DFT results

[MACE-MPA-0 (machine-learned potential)] Cu₃AgO₂ (#166): atomic volume = 14.5 Å^3/atom
[r²SCAN+SOC] Al₆ThLu (#187): atomic volume = 20.0 Å^3/atom
[PET-OMAD-S (machine-learned potential)] Ta₃CN₂ (#38): atomic volume = 11.5 Å^3/atom
[r²SCAN+D3(BJ)-ATM] SnZnMgO₄ (#74): atomic volume = 11.3 Å^3/atom